According to PBEsol, MgZrPd2 in P4/mmm has a DOS near EF (about ±0.4 eV) of 0.758 states/eV per atom.

At the PBEsol level, a neutral gallium vacancy defect (14-fold site) in Co1 Ga3 Sc1 in #221 (relative to the pure elements, supercell of 30 atoms) shows an E_f of 0.9 eV.

At the HSE06 level, Ga1 Mg1(11-20) surface in #187 (thickness t = 6.3 Å) shows an E_vac − EF of 3.5 eV.

According to HSE06, La3 O6 Sc1 in #148 has a volume per atom of 16 Å3/atom.